When BaPtSi3 in I4mm is calculated with r2SCAN+D3(BJ), the electronic density of states near the Fermi level (within about 0.2 eV) is 0.310 states/eV per atom.
We ran r2SCAN+SOC on Cu5In in P-6m2 and found that its electronic density of states near the Fermi level (within about 0.2 eV) is 0.264 states/eV per atom.